First-principles data

[revTPSS] AuVS2 [R-3m]: density of states within about 0.2 eV of the Fermi energy = 0.466 states/eV per atom, ⟨vF⟩ = 3.663 10⁵ m/s
[DFT-r2SCAN] Mg2AgO6I [R3]: lowest photon energy hν with α ≥ 10 μm⁻¹ = 4.261 eV, power reflection coefficient at 589 nm = 12.09 %, RI at 589 nm = 2.062, k (589 nm) = 0.083, RI at 193 nm = 2.016, k (193 nm) = 0.395